compound & theory & remark & shortest C–Rh bond length between adsorbate and surface [Å] & shortest O–Rh bond length between adsorbate and surface [Å] & d(C–H) in the adsorbate [Å] & d(C–O) in the adsorbate [Å] \\
\hline
HCO on Rh(111) & rev-vdW-DF2 & some starts fell apart, so it may be short-lived & 2.08 & 2.07 & 1.11 & 1.29 \\